Calculated properties

According to rev-vdW-DF2, the reaction H2O* + O* → 2 OH* on Cu(111) (remark: not checked against measurements) has a ΔE_r (each adsorbed species calculated separately) of -0.55 eV. At the r2SCAN+rVV10 level, [Al(NMe2)3]2 adsorbed on α-cristobalite SiO2(101) with 4.9 single silanols per nm² (undissociated, 0.61 molecules/nm²) shows an adsorption-induced deformation energy of the surface of 0.47 eV, a ΔE_def of the adsorbate of 0.45 eV, an interaction energy of the deformed adsorbate and surface of -2.29 eV and a ΔE_c,nl on adsorption (nonlocal dispersion term) of -0.69 eV. At the PBE0-D3(BJ)//ωB97X-D3(BJ) level, the gas-phase dissociative ionization e⁻ + Hf(tBu)(OMe)3 → Hf(OMe)3 + tBu⁺ + 2 e⁻ (remark: not checked against measurements) shows a thermodynamic energy threshold E_thr at 0 K of 9.48 eV. At the r2SCAN+rVV10 level, monoclinic (P21/c) Hf0.5Zr0.5O2 with Y on 12.5% of the cation sites, Ge on 6.25% of the cation sites and compensating vacancies on 3.12% of the O sites (stress-free, one quasi-random Hf13Zr13Y4Ge2O62 cell) shows a mean Y charge state from Bader partitioning, positive for electron loss of 2.24 e, a mean Hf charge state from Bader partitioning, positive for electron loss of 2.71 e, a mean Zr charge state from Bader partitioning, positive for electron loss of 2.68 e, a mean Ge charge state from Bader partitioning, positive for electron loss of 2.50 e and a mean O charge state from Bader partitioning, positive for electron loss of -1.36 e. At the one-shot HSE06 on r2SCAN+rVV10 orbitals and geometries level, a free-standing (001) slab of polar orthorhombic (Pca21) HfO2 with 6 cation layers (polar c axis, 26 Å² surface cell with 1 H2O adsorbed per face and 1 H⁺ moved from the P+ face to the P− face) (remark: not checked against measurements) shows a surface energy per unit area (mean of both faces, relative to the crystal and free H2O at 0 K) of 0.73 J/m², an excess energy over the bulk monoclinic (P21/c) polymorph and free H2O molecules at 0 K of 272.0 meV per cation and a bulk energy of the parent phase with respect to monoclinic P21/c bulk of 71.9 meV per cation. At the HSE06 on r2SCAN+rVV10 geometries level, wurtzite GaN with Sc on 41.7% of the cation sites ((0001) film at +1% biaxial strain, one quasi-random Ga28Sc20N48 cell, uniform polarization reversal through the layered hexagonal structure) shows a computed E_g (at the transition state) of 2.94 eV. According to ωB97M-V//r2SCAN+rVV10 with a CCSD(T) cluster correction, the reaction PH3(g) + Cl* → PH2* + HCl(g) (exchange with a surface group; the two bonds swap partners) at a surface Ge atom next to Si on chlorine-covered silicon (001) 2×1 surface (2.36 nm² supercell) (remark: not checked against measurements; includes a rearrangement after desorption) has a ΔE_des of the gaseous product of -0.27 eV. According to RPBE//r2SCAN+rVV10, the etch reaction LaF3(s) + CO(g) → LaF3(CO)(g) of periodic bulk crystal of LaF3 [P-3c1] (remark: only r2SCAN+rVV10 has a lab check's verdict) has an overall reaction energy, normalised to the number of atoms removed of 2.14 eV. According to optB88-vdW//rev-vdW-DF2, the reaction CHOH* → CH* + OH* on Si-terminated Mo3Si(110) (remark: the same calculation in rev-vdW-DF2 missed its lab check) has an intrinsic activation energy of the surface step, from the adsorbed reactant of 0.38 eV. According to CCSD(T)//ωB97X-D3(BJ), the gas-phase dissociative ionization e⁻ + ReO3F → ReO3⁺ + F + 2 e⁻ (remark: not checked against measurements; some of this molecule's thresholds have a large triples correction) has a thermodynamic energy threshold E_thr at 0 K of 15.79 eV. According to r2SCAN+rVV10, TiO2 (α-PbO2 prototype, 16 f.u.) with 1 Sc-for-Ti and 1 Ta-for-Ti substitutions (most favorable arrangement found, P1 symmetry, no external stress) (remark: not checked against measurements; the α-PbO2-type cell's phonons weren't tested) has a shortest unit-cell edge of 4.565 angstrom, an intermediate lattice parameter of 4.917 angstrom, a largest lattice constant of 5.521 angstrom, a volume per f.u. of 30.98 Å3 and a maximum ionic displacement relative to the ideal sites of 0.17 angstrom. According to LAK + Boltzmann transport with a constant relaxation time, rhombohedral Rh7La2 [R-3m] (DFT-r2SCAN optimised crystal structure) (remark: the same calculation in r2SCAN missed its lab check on Hall coefficients for a constant mean free path; so anisotropic that a polycrystal's value can lie far from the mean) has an ordinary Hall coefficient for B ∥ a and ω_cτ ≪ 1 at 295 K (R_H < 0 for electrons) of -0.237 ×10⁻¹⁰ m³/C, a low-field ordinary Hall coefficient R_H at 295 K for B ∥ c of 1.63 ×10⁻¹⁰ m³/C and a direction-averaged ordinary low-field Hall coefficient R_H at 295 K (negative for electrons) of 0.384 ×10⁻¹⁰ m³/C.